Task: estimate the HSE result for Ru_Zn in zinc-blende ZnS (F-43m).
Answer: nearest-neighbour distance dNN of Ru (neighbour: S), charge +2 2.23 angstrom, Ru displacement from the ideal lattice site, charge state +2 0.05 angstrom, nearest-neighbour distance dNN of Ru (neighbour: S), charge +1 2.27 angstrom, Ru displacement from the ideal lattice site, charge state +1 0.10 angstrom, nearest-neighbour distance dNN of Ru (neighbour: S), charge 0 2.30 angstrom and Ru displacement from the ideal lattice site, charge state 0 0.02 angstrom

Task: estimate the DD-RSH-CAM result for Ru_Sb in stibnite Sb2S3 (Pnma) (at the 4c position, 5 × S at ⟨d⟩ = 2.70 Å) (remark: this charge state isn't settled).
Answer: nearest-neighbour distance dNN of Ru (neighbour: S), charge +2 2.14 angstrom, Ru displacement from the ideal lattice site, charge state +2 0.51 angstrom, nearest-neighbour distance dNN of Ru (neighbour: S), charge +1 2.20 angstrom, Ru displacement from the ideal lattice site, charge state +1 0.41 angstrom, nearest-neighbour distance dNN of Ru (neighbour: S), charge 0 2.26 angstrom and Ru displacement from the ideal lattice site, charge state 0 0.32 angstrom